Simulation summary

harmonic transition-state theory on RPBE//rev-vdW-DF2 gives the reaction BBB* → B2* + B* on Ru(10-15) a log10 of the forward rate constant in s⁻¹ (200 °C) of 4.3, a log10 of the forward rate constant in s⁻¹ (300 °C) of 5.8, a log10 of the forward rate constant in s⁻¹ (400 °C) of 6.8 and a log10 of the backward rate constant in s⁻¹ (300 °C, per site at unit coverages) of 8.9.